Simulation summary

BeCd3S4 (space group I-42m) / GW (G0W0 from HSE06) / calculated E_gap 3.09 eV
Al4NP2As (space group R3m) / r2SCAN0 / mean atomic volume 18.1 Å^3/atom
Sr2H3Br (space group P-3m1) / BLYP (remark: without LO-TO splitting) / highest optical phonon frequency at Γ 952 1/cm
Re4CoNiSn6 (space group Immm) / HSE03 (remark: doubtful: the cell and its end members may not have kept one structure) / ΔH_mix relative to Re2CoSn3 (Cmmm) and Re2NiSn3 (Cmmm) -15.46 meV/atom